First-principles data

At the vdW-DF-cx level, ReWMo2Se8 (Imm2) (remark: doubtful: it includes the strain energy of another functional's geometry) shows a formation energy per atom of -0.5 eV/atom.

According to LAK, WAs2 (tungsten arsenide) (Pa-3, cubic) (remark: doubtful: it includes the strain energy of another functional's geometry) has a formation energy per atom of 0.7 eV/atom.

According to r²SCAN, the Ag-In compound AgIn (P4mm, tetragonal) (initially P4mm) has a formation energy per atom of 0.0 eV/atom.

According to r2SCAN+rVV10, Sn3Si5C8 (P3m1, trigonal) has a formation energy per atom of 0.7 eV/atom.

According to HSE06, TaCoTe5 (tantalum cobalt telluride) (Cmcm, orthorhombic) (remark: doubtful: it includes the strain energy of another functional's geometry) has a formation energy per atom of -0.3 eV/atom.

According to LDA, the Ni-In compound Ni5In2 (Cccm, orthorhombic) (remark: doubtful: it includes the strain energy of another functional's geometry) has a formation energy per atom of -0.1 eV/atom.

At the PBEsol level, BaSn2Te3 (barium tin telluride) (P-3m1, trigonal) (P3m1-type order, 33% pairs of dissimilar atoms) shows a formation energy per atom of -0.7 eV/atom.

At the SCAN level, Cu3AgCd2Si2Se8 (C2) (remark: doubtful: it includes the strain energy of another functional's geometry) shows a formation energy per atom of -0.4 eV/atom.

At the HSE06 level, Cd7MgS6Se2 (P3m1, trigonal) shows a formation energy per atom of -0.8 eV/atom.

At the optB88-vdW level, CaSnTi2O6 (calcium tin titanium oxide) (P4mm, tetragonal) shows a formation energy per atom of -3.1 eV/atom.

According to SCAN, Hf2Si3N5 (I4/mmm, tetragonal) (remark: doubtful: it includes the strain energy of another functional's geometry) has a formation energy per atom of -0.7 eV/atom.

According to LDA, Al2SeSCl2 (Pm, monoclinic) (remark: doubtful: it includes the strain energy of another functional's geometry) has a formation energy per atom of -1.5 eV/atom.

According to rev-vdW-DF2, HfW2Se8 (P-3m1) has a formation energy per atom of -0.2 eV/atom.

According to r²SCAN, AlGeSb (P-3m1, trigonal) has a formation energy per atom of 0.0 eV/atom.

According to r2SCAN+D3(BJ), Li2TeCl6 (P-31c) has a formation energy per atom of -1.4 eV/atom.

At the revTPSS level, MgZnSn2O6 (magnesium zinc tin oxide) (R3, rhombohedral) (remark: doubtful: it includes the strain energy of another functional's geometry) shows a formation energy per atom of -1.9 eV/atom.

At the r2SCAN+rVV10 level, the Ir-Co-Cu-Al compound IrCo2Cu2Al (Imm2, orthorhombic) (remark: doubtful: it includes the strain energy of another functional's geometry) shows a formation energy per atom of 0.0 eV/atom.

According to PET-OMat-S+D3(BJ) (machine-learned potential), CsKSn2As2 (cesium potassium tin arsenide) (P3m1, trigonal) has a formation energy per atom of -0.4 eV/atom.

According to rev-vdW-DF2, Hf2ZrSn2S10 (hafnium zirconium tin sulfide) (P-3m1, trigonal) has a formation energy per atom of -1.2 eV/atom.

At the WC level, Zn4S2SeTe (P4/mmm, tetragonal) (remark: doubtful: it includes the strain energy of another functional's geometry) shows a formation energy per atom of -0.4 eV/atom.

According to PBEsol+D3(BJ), NaAgS (sodium silver sulfide) (Cmme, orthorhombic) (remark: doubtful: it includes the strain energy of another functional's geometry) has a formation energy per atom of -0.6 eV/atom.

According to r2SCAN+rVV10, Sn3STe2 (Cm) has a formation energy per atom of -0.3 eV/atom.

According to MACE-MPA-0 (machine-learned potential), Ca4As2ClI (R3m, rhombohedral) (R3m-type order, 10% pairs of dissimilar atoms) has a formation energy per atom of -1.3 eV/atom.

According to SevenNet-0 (machine-learned potential), Mg3La2LuN3O3 (C2/m, monoclinic) has a formation energy per atom of -2.0 eV/atom.

According to PBEsol, the Fe-Mn-Co compound Fe10MnCo (P-1, triclinic) has a formation energy per atom of 0.0 eV/atom.

At the HSE06 level, Li2MnCl4 (I-4) shows a formation energy per atom of -1.8 eV/atom.

According to PET-OMat-S+D3(BJ) (machine-learned potential), SrPtI6 (R-3m) has a formation energy per atom of -1.0 eV/atom.

According to HSE06+D3(BJ), ZrMoSe4 (zirconium molybdenum selenide) (Cm, monoclinic) has a formation energy per atom of -0.9 eV/atom.

According to PBEsol, Al5PAs2Sb2 (I-4m2, tetragonal) has a formation energy per atom of -0.3 eV/atom.

At the MACE-MPA-0 (machine-learned potential) level, Y2Ir6Al (C2/m) shows a formation energy per atom of -0.6 eV/atom.

At the PBEsol level, CoNi3Ge2 (cobalt nickel germanide) (P4mm, tetragonal) shows a formation energy per atom of -0.3 eV/atom.

At the PBEsol level, Hf2TaTiO8 (C222) shows a formation energy per atom of -3.3 eV/atom.